Simulation summary

## LaCO in C2/m
DFT-HSE06 results
calculated Eg (direct): 4.42 eV

## LiLa2VO6 in C2
DFT-r2SCAN results
calculated Eg (direct): 3.72 eV

## LiScZrO4 in P4322
DFT-HSE06 results
calculated Eg (direct): 5.76 eV

## NaAgBi2S4 in Cmc21
DFT-HSE06 results
calculated Eg (direct): 1.76 eV